Simulation summary

According to rev-vdW-DF2, Al(C2H5)3(a) → Al(C2H5)2(a) + C2H5(a) on Al-terminated Al3Ta(110) with 7.2 adsorbed CH3 per nm² (lateral cell area: 1.4 nm²) (remark: this method missed its lab check on clean surfaces' barriers; the layer has a lower arrangement that the search missed; only an estimate, as no saddle converged; it binds differently on the clean surface; the clean surface's value is doubtful) has a ΔE_TS relative to the clean surface (gas-phase reference for both) of 2.38 eV.

According to HSE06, a H interstitial paired with a N dopant on an O site in wurtzite zinc(II) oxide (total magnetization (μB): 1 for q = +3, 0 for q = +2) (remark: one charge is never the lowest (negative U); the pair isn't bound at some charges; such values missed their lab check) has an E(q = +3, R_eq of q = +2) − E(q = +3, R_eq of q = +3) of 1.10 eV, a Huang–Rhys factor in charge state +3, starting from the geometry of charge state +2 of 32, an effective mode energy in charge state +3, one-dimensional +3/+2 configuration coordinate of 30 meV, an E(q = +2, R_eq of q = +3) − E(q = +2, R_eq of q = +2) of 1.34 eV, a Huang–Rhys factor in charge state +2, starting from the geometry of charge state +3 of 39 and an effective mode energy in charge state +2, one-dimensional +3/+2 configuration coordinate of 32 meV.

At the RPBE on r2SCAN geometries level, Ni diffusion via vacancies in Ti2CN in I41/amd, no. 141 (atomically ordered alloy, impurity substituting for titanium and paired with a vacant titanium site) (remark: not checked against measurements; activation energies built on it missed their lab check) shows a migration energy along [010] of 3.07 eV, an upper limit on the migration energy for diffusion in all three dimensions of 3.08 eV and a peak energy of the highest impurity–vacancy exchange step, measured from the most strongly bound impurity–vacancy pair of 1.07 eV.

At the HSE06 level, a S dopant on an O site paired with a Lu dopant on a Hf site in monoclinic hafnia (charge 0, spin 1/2, on the O site with 3 Hf at a mean 2.08 Å, about C1 symmetry, nucleus: O with 3 Hf at 2.06 to 2.23 Å and 1 S at 2.35 Å, 2.35 Å from the atom with the most spin) (remark: this charge is never the stable one) shows a smallest-magnitude principal value of the ¹⁷O hyperfine tensor of -8.25 MHz, a ¹⁷O A-tensor eigenvalue of intermediate magnitude of -9.04 MHz, a ¹⁷O A-tensor eigenvalue of largest magnitude of -148 MHz and a core-polarization contribution to the ¹⁷O isotropic hyperfine coupling constant of 39.9 MHz.

According to r2SCAN+rVV10 on rescaled rev-vdW-DF2 geometries, interstitial fluorine just below the rhodium (110) surface (1.6 F/nm², most stable site at depth ≤ 2.15 Å) (remark: the same calculation in rev-vdW-DF2 missed its lab check on pure metals; a host atom moved far off its site) has a ΔE_abs(F) vs. HF(g) − ½ H2(g) (< 0 exothermic) of 3.86 eV and an E_rel with respect to F_ads of 4.23 eV.

At the r2SCAN + transition-state theory level, hydrogen interstitial in low-density a-InGaZnO4 with a density of 5.24 g cm⁻³ (S6 (168-atom structural model)) (remark: a learned potential made the glass; the activation energy is too high, to judge by measurements) shows a log₁₀ D_q (cm² s⁻¹), q = +1, at 100 °C of -20.9.

According to r2SCAN-D4/SMD//B3LYP-D4, the aqueous oxidation of the Si-P bond of SiH2(OH)-PH2 (a cluster model of phosphorus-doped silicon) by H2O2 with F⁻ (stepwise oxidation mechanism, with 3 additional explicit waters, etchant as a preformed complex at 1 M) (remark: this method missed its lab check) has an effective activation Gibbs energy at 25 °C (maximum rise above the lowest preceding minimum, reactants included) of 47.9 kJ/mol and a log10 of the pseudo-first-order Eyring rate constant per bond in s⁻¹ at 25 °C and 1 mol/L preassociated etchant of 4.4.

According to PBEsol, diffusion of interstitial Zn in B3 aluminum arsenide (path: the lowest for long-range travel, charge +2) (remark: not checked against measurements) has a lowest principal value of the elastic dipole difference, saddle point minus orientation-averaged ground state (positive = expansive) of -0.4 eV, an intermediate principal component of the activation elastic dipole, saddle point minus orientation-averaged ground state (positive if it expands the crystal) of 0.8 eV and a largest eigenvalue of ΔP_ij = P_ij(saddle) − ⟨P_ij(ground state)⟩ averaged over orientations (positive for lattice expansion) of 0.8 eV.